Simulation summary

- Mg4Ag8Ga4OF27 [Pm]: DFT (PBEsol) highest spin magnetic moment among all atomic sites 0.279 μB